[GGA-PBEsol] Ti6Bi2N in P-3m1, neutral H interstitial, 27-atom cell, from the pure elements: defect formation energy = -0.92 eV
[r2SCAN meta-GGA] LaY5As6 in C2/m: energy of formation = -1.83 eV/atom
[r²SCAN+SOC] CoPt, thin film exposing the (001) face, thickness ≈ 7 Å, Pd substituted for the outermost Pt: work function = 4.93 eV
[rVV10] HfZr₂TiSe₈ in P3m1, no. 156, chlorine substitutional on selenium (Cl_Se) (site 7 of 8), substituted fraction x = 1/32: substitution energy = -0.67 eV
[vdW-DF-cx] MgZnGa₂Al₂O₈ in Imm2, no. 44: mean electron mass = 0.29 m_e
[r2SCAN meta-GGA] Nb8AsP7 in Amm2, neutral Nb interstitial, 32-atom cell: largest shift of a host atom = 1.997 Å
[HSE06 hybrid DFT] InGa₃N₂As₂ in P3m1, no. 156, neutral arsenic monovacancy (V_As) (next to 3 Ga and 1 In), 32-atom simulation cell (remark: doubtful): net spin moment of the cell = 0.500 μB, largest spin moment on one atom = 0.055 μB
[GAM] ordered Mg₀.₂₅Cd₀.₇₅Po in I4̄2m, no. 121, indium substitutional on magnesium (In_Mg), substituted fraction x = 1/4: calculated gap between filled and empty levels = 0.000 eV